Calculated properties

crystal  symmetry  case  method  remark  result
amorphous SiO2 with 4.1 OH per nm²  -  band of the bend of OH bonded to Si (mixed with the motion of the slab's own bonds; the 3rd highest in wavenumber of 3 such; 2 modes per cell) at the reacting site after the step O-H* + O-MoOCl3* → (O)2MoOCl2* + HCl (earlier: MoOCl4 binds at O-H and loses Cl as HCl), 1.5 nm² cell  PBEsol  not checked against measurements; one small patch, and a learned potential made the glass; another conformer than in r2SCAN+rVV10; the product may have lower forms; rough, from few k-points  per-cell infrared absorption intensity summed over x and y in the surface plane 890 km/mol
AlSb (aluminum antimonide)  F4̄3m, #216  Al-site Cu at the 30° Sb-core Shockley partial, Burgers vector 1/6⟨112⟩, line along ⟨110⟩, glide plane (111), core structure: glide set, with its core atoms paired along the line, one defect per 17.5 Å of line  HSE06 on r2SCAN geometries  the same calculation in r2SCAN missed its lab check in Si  Eb to the dislocation (q = 0, Eb > 0 attractive) 0.90 eV
polar orthorhombic (Pca21) HfO2 with Ti on 6.25% of the cation sites  -  (111) film at -2% biaxial strain, one quasi-random Hf30Ti2O64 cell, uniform polarization reversal through the tetragonal structure  r2SCAN+rVV10  -  mean anion–cation relative displacement 0.597 Å; effective anion charge averaged over the switching path -1.96 e
4H-SiC  P63mc  Mg on Si's site next to Sc on Si's site, 4H polytype, charge -1, spin 1, on the hexagonal site of Si and the quasi-cubic site of Si, about C1 symmetry, nucleus: Si with 4 C at 1.85 to 1.89 Å, 3.44 Å from the atom with the most spin  r2SCAN on HSE06 geometries  the ground state is unsure; the isotropic part lacks core polarization  ²⁹Si Fermi contact term 13.2 MHz; ²⁹Si anisotropic HFCC A_aniso (A∥ = A_iso + 2A_aniso) -0.69 MHz
GaAs  F-43m  ordered alloy with P on 1 of 8 As sites, neutral Ga8As7P cell of symmetry F-43m, in shear on (111) along [11-2], other stresses relaxed  PBEsol  -  τ_true(γ = 21%) 4.88 GPa; τ_true(γ = 24.5%) 5.10 GPa; τ_true(γ = 28%) 5.15 GPa; τ_true(γ = 31.5%) 5.03 GPa
quartz-type germanium dioxide  -  Mg incorporated on the Ge sublattice (Mg_{Ge}), charge +2, spin 2, about C1 symmetry, nucleus: O with 2 Ge at 1.75 to 1.76 Å, 5.56 Å from the atom with the most spin  DD-PBE0 on HSE06 geometries  a lower, rearranged state exists; the ground state is unsure  isotropic hyperfine interaction with the oxygen-17 nucleus -3.71 MHz; anisotropic ¹⁷O hyperfine coupling constant b (A∥ = a + 2b) -1.05 MHz; quadrupolar coupling constant χ of oxygen-17 -7.26 MHz; spin density integrated over the atom's Voronoi cell 0.021 electrons
diffusion of Cu within the plane of the Σ3 (112)/[11̄0] symmetric tilt GB of FCC Rh  -  -  r2SCAN  this method missed its lab check  substitutional Cu energy relative to the most stable Cu site there 0.00 eV; relative stability of the Cu_Rh–V_Rh pair (energy above the most stable Cu state there) 1.52 eV; excess energy of interstitial or interstitialcy Cu over the most favorable Cu state there 1.76 eV
a-InGaZnO (In:Ga:Zn = 4:1:1)  -  O atom (bonded to 3 In at 2.11 Å), sample 5, generated by quenching, no defect introduced  r2SCAN  such values missed their lab check; a learned potential made the glass  ¹⁷O quadrupolar coupling constant C_Q 3.48 MHz; η (EFG) 0.53
gaseous MoO2(Me-amd)  -  name: (N,N'-dimethylacetamidinato)dioxomolybdenum  binary-encounter-Bethe (BEB) theory on G0W0 levels//ωB97X-D3(BJ)  not checked against measurements  total electron ionization (EI) cross-section maximum 23.1 Å²; peak position of the electron-impact ionization cross section 80 eV
O vacancy near the interface of HfO₂/SiO₂ on the Si(001) substrate  -  0.1 Å into amorphous HfO₂ from interface 3 (the second SiO₂/HfO₂ interface), site bonded to 2 Hf + 1 Si  r2SCAN  one site in one model; a lower structure may be missing; the same calculation in HSE06 missed its lab check  U_eff = E(q+1) + E(q−1) − 2E(q) at q = +1 -1.89 eV
a-InGaZnO₄ (low density, 4.75 g/cc)  -  O atom (neighbours Ga at 1.88 Å (which has 4 O), In at 2.07 Å (5 O), In at 2.12 Å (5 O); 2.76 Å from the defect) at an O vacancy with one H 4.1 Å away (charge +1; as H on metal; the missing O was bonded to 2 Ga and 1 Zn; the metals nearest to the vacant site are Zn at 2.0 Å, Ga at 2.5 Å, Ga at 3.3 Å, In at 3.6 Å and In at 3.7 Å)  r2SCAN  such values missed their lab check; a learned potential made the glass; includes a lasting rearrangement of the glass  ¹⁷O quadrupolar coupling constant C_Q 5.46 MHz; η (EFG) 0.46
gas-phase dissociative electron attachment e⁻ + YCl2(NMe2) → YCl2 + NMe2⁻  -  -  B2GP-PLYP-D3(BJ)//ωB97X-D3(BJ)  not checked against measurements  thermochemical threshold Eth(0 K) 3.33 eV